Simulation summary

With r²SCAN-L, we obtain for Li2O in Pnma (element: Li) a mean shielding of ⁷Li of 86.3 ppm and a spread of ⁷Li's shielding between its sites of 1 ppm.